DFT results

## interstitial O in amorphous InGaZnO4 of low density (5.53 g/cm³), charge -2, as an oxide ion, with O bonded to Zn at 1.87 Å, Zn at 1.93 Å, In at 2.11 Å
DFT-r2SCAN results
remark: a learned potential made the glass
highest harmonic wavenumber of the defect's atoms, with the host held: 580 cm-1
Bader charge of that O: -1.27 e

## substitutional nitrogen impurity (N_O) in amorphous In-Ga-Zn-O of composition In:Ga:Zn = 5:1:6, charge -1, as a nitride ion, with N bonded to Zn at 2.02 Å, Zn at 2.05 Å, In at 2.15 Å, In at 2.29 Å, Zn at 2.45 Å
DFT-r2SCAN results
remark: a learned potential made the glass
highest harmonic wavenumber of the defect's atoms, with the host held: 559 cm-1
Bader charge of that N: -1.54 e

## substitutional fluorine impurity (F_O) in amorphous In-Ga-Zn-O of composition In:Ga:Zn = 1:2:1, charge +1, as a fluoride ion, with F bonded to Ga at 1.95 Å, Ga at 2.05 Å, In at 2.46 Å
DFT-r2SCAN results
remark: a learned potential made the glass
highest harmonic wavenumber of the defect's atoms, with the host held: 390 cm-1
Bader charge of that F: -0.81 e

## substitutional fluorine impurity (F_O) in amorphous In-Ga-Zn-O of composition In:Ga:Zn = 1:1:2, charge state +1, fluoride ion, bond lengths F–Zn 1.98 Å and F–In 2.20 Å
DFT-r2SCAN results
remark: a learned potential made the glass
highest harmonic wavenumber of the defect's atoms, with the host held: 350 cm-1
Bader charge of that F: -0.79 e

## substitutional F on the O site in amorphous In-Zn-O (In:Zn = 1:1), charge -1, as a fluoride ion, with two electrons trapped near it, with F bonded to In at 2.18 Å, In at 2.22 Å, In at 2.53 Å
DFT-r2SCAN results
remark: a learned potential made the glass; in a larger cell the conduction band may take its electrons
highest harmonic wavenumber of the defect's atoms, with the host held: 364 cm-1
Bader charge of that F: -0.82 e

## interstitial Cl in amorphous In-Ga-Zn oxide (In:Ga:Zn = 1:3:6), charge -1, as a chloride ion, with Cl bonded to In at 2.46 Å, Zn at 2.50 Å, Zn at 2.53 Å, Zn at 2.73 Å
DFT-r2SCAN results
remark: a learned potential made the glass
highest harmonic wavenumber of the defect's atoms, with the host held: 288 cm-1
Bader charge of that Cl: -0.65 e

## substitutional N on the O site in amorphous In-Ga-O (In:Ga = 2:1), charge -1, as a nitride ion, with N bonded to In at 2.12 Å, In at 2.13 Å, In at 2.14 Å, In at 2.16 Å
DFT-r2SCAN results
remark: a learned potential made the glass
highest harmonic wavenumber of the defect's atoms, with the host held: 640 cm-1
Bader charge of that N: -1.51 e

## substitutional nitrogen impurity (N_O) in amorphous In-Ga-Zn-O of composition In:Ga:Zn = 4:1:1, charge -1, as a nitride ion, with N bonded to Ga at 1.93 Å, Zn at 2.00 Å, In at 2.07 Å, In at 2.14 Å
DFT-r2SCAN results
remark: a learned potential made the glass
highest harmonic wavenumber of the defect's atoms, with the host held: 707 cm-1
Bader charge of that N: -1.55 e

## substitutional fluorine impurity (F_O) in amorphous In-Ga-Zn-O of composition In:Ga:Zn = 5:1:3, charge -1, as a fluoride ion, with two electrons trapped near it, with F bonded to Zn at 2.01 Å, Zn at 2.02 Å, In at 2.27 Å
DFT-r2SCAN results
remark: a learned potential made the glass; in a larger cell the conduction band may take its electrons
highest harmonic wavenumber of the defect's atoms, with the host held: 417 cm-1
Bader charge of that F: -0.81 e

## substitutional fluorine impurity (F_O) in amorphous In2O3, +1 charge state, F as fluoride coordinated to three In atoms at 2.23, 2.26 and 2.56 Å
DFT-r2SCAN results
remark: a learned potential made the glass
highest harmonic wavenumber of the defect's atoms, with the host held: 351 cm-1
Bader charge of that F: -0.82 e

## substitutional fluorine impurity (F_O) in amorphous In-Ga-Zn-O of composition In:Ga:Zn = 2:1:3, charge -1, as a fluoride ion, with two electrons trapped near it, with F bonded to Ga at 1.88 Å, Zn at 2.12 Å
DFT-r2SCAN results
remark: a learned potential made the glass; in a larger cell the conduction band may take its electrons
highest harmonic wavenumber of the defect's atoms, with the host held: 437 cm-1
Bader charge of that F: -0.80 e

## interstitial fluorine in amorphous indium zinc oxide (In:Zn = 1:3), -1 charge state, F as fluoride coordinated to three Zn atoms at 2.03, 2.09 and 2.26 Å
DFT-r2SCAN results
remark: a learned potential made the glass
highest harmonic wavenumber of the defect's atoms, with the host held: 354 cm-1
Bader charge of that F: -0.81 e

## O_i defect in amorphous In-Ga-Zn oxide, cation ratio In:Ga:Zn = 1:4:1, charge -2, as an oxide ion, with O bonded to Ga at 1.91 Å, Ga at 1.91 Å, Zn at 2.05 Å, Ga at 2.06 Å
DFT-r2SCAN results
remark: a learned potential made the glass
highest harmonic wavenumber of the defect's atoms, with the host held: 649 cm-1
Bader charge of that O: -1.34 e

## interstitial fluorine in amorphous indium zinc oxide (In:Zn = 1:2), -1 charge state, F as fluoride coordinated to three Zn atoms at 2.02, 2.13 and 2.48 Å
DFT-r2SCAN results
remark: a learned potential made the glass
highest harmonic wavenumber of the defect's atoms, with the host held: 324 cm-1
Bader charge of that F: -0.81 e

## substitutional fluorine impurity (F_O) in amorphous In-Ga-Zn-O of composition In:Ga:Zn = 2:2:1, charge -1, as a fluoride ion, with two electrons trapped near it, with F bonded to Ga at 1.90 Å, Ga at 2.03 Å, In at 2.47 Å
DFT-r2SCAN results
remark: a learned potential made the glass; in a larger cell the conduction band may take its electrons
highest harmonic wavenumber of the defect's atoms, with the host held: 452 cm-1
Bader charge of that F: -0.81 e

## substitutional F on the O site in amorphous In-Ga-O (In:Ga = 3:1), charge +1, as a fluoride ion, with F bonded to Ga at 1.94 Å, In at 2.26 Å, In at 2.56 Å, In at 2.61 Å
DFT-r2SCAN results
remark: a learned potential made the glass
highest harmonic wavenumber of the defect's atoms, with the host held: 393 cm-1
Bader charge of that F: -0.81 e

## F_i defect in amorphous In-Ga-Zn oxide, cation ratio In:Ga:Zn = 2:3:1, charge -1, as a fluoride ion, with F bonded to In at 2.21 Å, In at 2.23 Å, In at 2.44 Å, In at 2.46 Å
DFT-r2SCAN results
remark: a learned potential made the glass
highest harmonic wavenumber of the defect's atoms, with the host held: 367 cm-1
Bader charge of that F: -0.81 e

## substitutional chlorine impurity (Cl_O) in amorphous In-Ga-Zn-O of composition In:Ga:Zn = 1:3:2, charge +1, as a chloride ion, with Cl bonded to Ga at 2.29 Å, In at 2.55 Å, In at 2.80 Å
DFT-r2SCAN results
remark: a learned potential made the glass
highest harmonic wavenumber of the defect's atoms, with the host held: 331 cm-1
Bader charge of that Cl: -0.63 e

## F_i defect in amorphous In-Ga-Zn oxide, cation ratio In:Ga:Zn = 4:2:3, charge state -1, fluoride ion, bond lengths F–Ga 2.14 Å and F–In 2.16 Å
DFT-r2SCAN results
remark: a learned potential made the glass
highest harmonic wavenumber of the defect's atoms, with the host held: 355 cm-1
Bader charge of that F: -0.81 e

## N on O's site in amorphous In-Zn oxide (In:Zn = 1:5), charge -1, as a nitride ion, with N bonded to Zn at 1.96 Å, Zn at 1.99 Å, In at 2.11 Å, In at 2.14 Å
DFT-r2SCAN results
remark: a learned potential made the glass
highest harmonic wavenumber of the defect's atoms, with the host held: 650 cm-1
Bader charge of that N: -1.52 e

## Cl on O's site in amorphous In-Ga oxide (In:Ga = 1:2), charge +1, as a chloride ion, with Cl bonded to Ga at 2.20 Å, In at 2.81 Å
DFT-r2SCAN results
remark: a learned potential made the glass
highest harmonic wavenumber of the defect's atoms, with the host held: 320 cm-1
Bader charge of that Cl: -0.62 e

## substitutional fluorine impurity (F_O) in amorphous In-Ga-Zn-O of composition In:Ga:Zn = 2:1:1, charge -1, as a fluoride ion, with two electrons trapped near it, with F bonded to Ga at 1.91 Å, In at 2.16 Å
DFT-r2SCAN results
remark: a learned potential made the glass; in a larger cell the conduction band may take its electrons
highest harmonic wavenumber of the defect's atoms, with the host held: 422 cm-1
Bader charge of that F: -0.80 e

## substitutional nitrogen impurity (N_O) in amorphous In-Ga-Zn-O of composition In:Ga:Zn = 3:1:2, charge -1, as a nitride ion, with N bonded to Ga at 1.89 Å, Zn at 1.92 Å, Zn at 1.98 Å, In at 2.16 Å
DFT-r2SCAN results
remark: a learned potential made the glass
highest harmonic wavenumber of the defect's atoms, with the host held: 650 cm-1
Bader charge of that N: -1.51 e